DFT results

Formula  Space group  Method  Result
tetragonal YPt$_{3}$Sn  I4mm  r2SCAN meta-GGA  real dielectric function ε$_{1}$(633 nm) 0.67; imaginary part of the dielectric constant at a wavelength of 633 nm 23
orthorhombic TaNiGe  Pnma  r2SCAN meta-GGA  occupation n_4p per Ge atom 3.2; DOS-weighted average of E − E$_{F}$ over occupied Ge 4p states -4.36 eV